formula; space group; case; theory; net spin moment [μB/atom]
(0 0 1)-oriented Ni3Pt2 surface; C2/m, No. 12; d_slab = 12.6 Å; vdW-DF-cx; 0.58